First-principles data

formula  space group  system  functional  mean radial shift ⟨Δr⟩ of the defect's first neighbours (negative if inward) [Å]  largest displacement of a host atom [Å]
monoclinic Ti4GeSi7  C2, no. 5  neutral Ti-site vacancy (site 3 of 3), 24-atom cell  GGA-PBEsol  -0.048  0.160
tetragonal TcReAg2O8  I-4, no. 82  neutral O-site vacancy (next to 1 Tc), 24-atom cell  r²SCAN  -0.021  1.423
MgCdZn3Se5  Imm2  neutral Se vacancy (site 2 of 5), 30-atom cell  r²SCAN  -0.197  0.876
NaCl-type SnSe  -  neutral Sn antisite on the Se site, 32-atom cell  GGA-PBE  0.038  0.038
L12-ordered PtFe3  -  neutral Pt-site vacancy, 32-atom cell  GGA-PBEsol  -0.058  0.058
trigonal Na2SeO3  P321, no. 150  neutral Na-site vacancy (site 1 of 3), 36-atom cell  GGA-PBEsol  0.424  0.479
orthorhombic MgSiN2  Pna21  neutral Mg vacancy, 32-atom cell  GGA-PBE  0.165  0.240
trigonal Mo4SSe7  P3m1, no. 156  neutral Se antisite on the Mo site (site 1 of 4), 36-atom cell  r²SCAN+D3(BJ)  0.160  0.202
HfTiN2  P4/mmm  neutral Ti-on-Hf antisite, 32-atom cell  GGA-PBE  -0.022  0.050
skutterudite CoSb3  -  neutral Co-site vacancy, 32-atom cell  r²SCAN  -0.014  0.041
trigonal SnSi4C5  P3m1, no. 156  neutral Si-site vacancy (site 3 of 4), 30-atom cell  GGA-PBE  0.242  0.396
GaInAsSb  P3m1  neutral As vacancy, 36-atom cell  LDA  -0.432  0.645
tetragonal BaClBr  P4/nmm, no. 129  neutral Br-site vacancy, 24-atom cell  GGA-PBE  -0.011  0.071
trigonal Al4PBi2Sb  P3m1, no. 156  neutral Sb-site vacancy, 32-atom cell  r²SCAN  -0.708  2.751
orthorhombic In3PAs2  Imm2, no. 44  neutral In-site vacancy (next to 3 As and 1 P), 30-atom cell  GGA-PBEsol  -0.373  0.455
TiNbC2  R-3m  neutral C vacancy, 28-atom cell  r²SCAN  0.097  0.110
hexagonal GaAlSr6N6  P-6, no. 174  neutral N-site vacancy (next to 1 Ga), 28-atom cell  r²SCAN  -0.079  0.275
tetragonal CuBa2O2Se  P4/mmm, no. 123  neutral Cu-site vacancy, 24-atom cell  GGA-PBE  0.197  0.197
rhombohedral PtTe  R-3m, no. 166  neutral Te-site vacancy, 28-atom cell  GGA-PBEsol  -0.005  0.233
Ta2Nb2CN3  P3m1  neutral Ta vacancy (next to 3 C and 3 N), 32-atom cell  r²SCAN  0.106  0.140
tetragonal PbCsBr3  I4/mcm, no. 140  neutral Pb-site vacancy, 30-atom cell  GGA-PBE  0.006  0.699
hexagonal TiTaSe4  P-6m2, no. 187  neutral Ti antisite on the Ta site, 24-atom cell  PBE+D3(BJ)  -0.017  0.081
trigonal Al2AsSb  P3m1, no. 156  neutral Sb antisite on the Al site (next to 1 As and 3 Sb), 36-atom cell  GGA-PBEsol  0.253  0.342
orthorhombic Mo2WTaS8  Pmm2, no. 25  neutral W antisite on the S site (next to 1 Mo and 2 W), 24-atom cell  r²SCAN+rVV10  -0.223  0.339